DFT results

At the rVV10 level, Al2N (space group R-3m) shows a lowest ω$_{opt}$(Γ) (< 0 if imaginary) of 81.27 cm^-1.